Simulation summary

bare Ru(0001), surface Ru atom (bonded to 9 Ru, and to 2 C of the adsorbate; 0.1 Å above the adsorbate-free surface's top heavy atom) beside intact adsorbed 2,2,6,6-tetramethyl-3,5-heptanedione (enol), coverage 0.63 per nm² by r2SCAN ΔSCF on r2SCAN+rVV10 geometries (remark: its lab check passed, but had no case like this) → Ru 3d5/2 BE (vs. E_F, one-point calibration to experiment) 279.68 eV, Ru 3d5/2 core-level shift with respect to the substrate line -0.32 eV, Ru 3d5/2 initial-state shift vs. the substrate line -0.35 eV, final-state term of ΔE_B(Ru 3d5/2) relative to the substrate peak 0.03 eV